Fe-Ru-Al compound FeRu3Al4 in P4/mmm, same cell size and shape as FeNi3Al4; DFT-HSE06; theoretical VBM–CBM gap 0.00 eV